compound & space group & method & mean separation ⟨d⟩ between niobium and its 14 closest neighbors [Å] \\
\hline
orthorhombic Nb2VNi intermetallic & Ama2 & DFT (r2SCAN) & 2.873 \\